We ran HSE06 on r²SCAN geometries on an In atom (neighbours O at 2.08, 2.09, 2.12, 2.20 and 2.33 Å; nearest metal Zn at 2.94 Å; 7.58 Å from the defect) at an O vacancy holding one H (charge 0; as H on metal; the missing O was bonded to 2 In and 2 Zn; nearest metals Zn at 1.7 Å, Zn at 1.8 Å, Ga at 2.7 Å, In at 2.7 Å and Ga at 3.3 Å) in a-InGaZnO4 (cooling rate 270 K/ps) (remark: a learned potential made the glass; it may ionize in a larger cell; this form is never the stable one in HSE06) and found that its atomic s spin population ρ_s in the PAW sphere is 0.002 electrons, its p contribution to the atom's net spin in its projector augmented-wave (PAW) sphere is 0.001 electrons and its d-orbital spin population in the atom's PAW sphere is 0.000 electrons.

We ran HSE06 on r²SCAN geometries on an In atom (neighbours O at 2.03, 2.15, 2.19 and 2.26 Å; H at 1.78 Å; nearest metal Zn at 3.00 Å; 1.78 Å from the defect) at an O vacancy with one H 2.5 Å away (charge 0; as H on metal; the missing O was bonded to 1 In, 1 Ga and 2 Zn; the metals nearest to the vacant site are Ga at 1.8 Å, Zn at 2.1 Å, In at 2.4 Å, Zn at 2.5 Å and Ga at 3.3 Å) in amorphous InGaZnO_x (In/Ga/Zn molar ratio 1/1/4) (remark: a learned potential made the glass; this form is never the stable one in HSE06) and found that its atomic s spin population ρ_s in the PAW sphere is -0.002 electrons, its p contribution to the atom's net spin in its projector augmented-wave (PAW) sphere is 0.002 electrons and its d-orbital spin population in the atom's PAW sphere is 0.003 electrons.

When an O atom (neighbours Ga at 1.79 Å (which has 4 O), Zn at 1.96 Å (4 O), Zn at 1.98 Å (3 O); 2.68 Å from the defect) at an O vacancy holding one H (charge 0; as H on metal; the missing O was bonded to 1 Ga and 3 Zn; nearest metals Zn at 1.9 Å, Zn at 2.1 Å, Ga at 2.1 Å, Zn at 3.0 Å and Ga at 3.3 Å) in a-GaZnO (Ga:Zn = 1:1) is calculated with HSE06 on r²SCAN geometries (remark: a learned potential made the glass; the structure isn't a minimum in HSE06; it may ionize in a larger cell; this form is never the stable one in HSE06), the atomic s spin population ρ_s in the PAW sphere is 0.005 electrons and the p contribution to the atom's net spin in its projector augmented-wave (PAW) sphere is 0.019 electrons.

When an O atom (neighbours Ga at 1.82 Å (which has 3 O), Ga at 1.86 Å (4 O), Zn at 1.96 Å (4 O); 3.21 Å from the defect) at an O vacancy holding one H (charge 0; as H on metal; the missing O was bonded to 1 Ga and 2 Zn; nearest metals Zn at 1.8 Å, Zn at 2.1 Å, Zn at 2.7 Å, Ga at 2.7 Å and Zn at 2.8 Å) in a-GaZnO (Ga:Zn = 1:5) is calculated with DFT (r2SCAN) (remark: a learned potential made the glass; this form is never the stable one in HSE06), the atomic s spin population ρ_s in the PAW sphere is 0.006 electrons and the p contribution to the atom's net spin in its projector augmented-wave (PAW) sphere is 0.074 electrons.

We ran DFT (r2SCAN) on a Ga atom (neighbours O at 1.87, 1.88, 1.90 and 2.02 Å; nearest metal Zn at 2.83 Å; 1.85 Å from the defect) at an O vacancy with one H 3.7 Å away (charge 0; as H on metal; the missing O was bonded to 1 In and 2 Ga; the metals nearest to the vacant site are In at 1.7 Å, Ga at 1.8 Å, In at 2.7 Å, Ga at 2.8 Å and Ga at 3.2 Å) in amorphous In-Ga-Zn oxide (In:Ga:Zn = 1:2:1) (remark: a learned potential made the glass; it may ionize in a larger cell; this form is never the stable one in HSE06) and found that its atomic s spin population ρ_s in the PAW sphere is 0.044 electrons, its p contribution to the atom's net spin in its projector augmented-wave (PAW) sphere is 0.041 electrons and its d-orbital spin population in the atom's PAW sphere is 0.012 electrons.

We ran DFT (r2SCAN) on an In atom (neighbours O at 2.06, 2.10, 2.14, 2.18 and 2.28 Å; nearest metal Ga at 3.06 Å; 3.8 Å from the defect) at an O vacancy holding one H (charge 0; as H on metal; the missing O was bonded to 4 In; nearest metals In at 2.0 Å, In at 2.3 Å, In at 2.4 Å, Ga at 3.4 Å and Ga at 3.6 Å) in amorphous In-Ga oxide (In:Ga = 1:2) (remark: a learned potential made the glass; it may ionize in a larger cell; this form is never the stable one in HSE06) and found that its atomic s spin population ρ_s in the PAW sphere is 0.011 electrons, its p contribution to the atom's net spin in its projector augmented-wave (PAW) sphere is 0.000 electrons and its d-orbital spin population in the atom's PAW sphere is 0.000 electrons.

When an O atom (neighbours Ga at 1.84 Å (which has 4 O), Ga at 1.84 Å (3 O), Ga at 1.95 Å (6 O); 2.94 Å from the defect) at an O vacancy with one H 3.7 Å away (charge 0; as H on metal; the missing O was bonded to 3 Ga; the metals nearest to the vacant site are Ga at 1.5 Å, Zn at 2.1 Å, Ga at 2.6 Å, Ga at 3.1 Å and In at 4.0 Å) in amorphous In-Ga-Zn oxide (In:Ga:Zn = 1:4:1) is calculated with DFT (r2SCAN) (remark: a learned potential made the glass; this form is never the stable one in HSE06), the atomic s spin population ρ_s in the PAW sphere is 0.005 electrons and the p contribution to the atom's net spin in its projector augmented-wave (PAW) sphere is 0.072 electrons.

When an In atom (neighbours O at 2.02, 2.13, 2.14, 2.23 and 2.29 Å; nearest metal Zn at 3.00 Å; 4.92 Å from the defect) at an O vacancy with one H 2.4 Å away (charge 0; as H on metal; the missing O was bonded to 1 Ga and 2 Zn; the metals nearest to the vacant site are Zn at 1.6 Å, Ga at 1.8 Å, Ga at 2.7 Å, Zn at 2.9 Å and Zn at 3.4 Å) in amorphous InGaZnO_x (In/Ga/Zn molar ratio 1/3/6) is calculated with LAK on r²SCAN geometries (remark: a learned potential made the glass; this form is never the stable one in HSE06), the atomic s spin population ρ_s in the PAW sphere is 0.002 electrons, the p contribution to the atom's net spin in its projector augmented-wave (PAW) sphere is 0.002 electrons and the d-orbital spin population in the atom's PAW sphere is 0.001 electrons.

We ran DFT (r2SCAN) on an In atom (neighbours O at 2.10, 2.10, 2.11, 2.16 and 2.45 Å; nearest metal In at 3.09 Å; 4.9 Å from the defect) at an O vacancy holding one H (charge 0; as H on metal; the missing O was bonded to 1 Ga and 2 Zn; nearest metals Zn at 1.6 Å, Zn at 2.0 Å, Ga at 2.3 Å, In at 3.1 Å and Ga at 3.4 Å) in amorphous InGaZnO_x (In/Ga/Zn molar ratio 5/1/3) (remark: a learned potential made the glass; it may ionize in a larger cell; this form is never the stable one in HSE06) and found that its atomic s spin population ρ_s in the PAW sphere is 0.006 electrons, its p contribution to the atom's net spin in its projector augmented-wave (PAW) sphere is 0.004 electrons and its d-orbital spin population in the atom's PAW sphere is 0.003 electrons.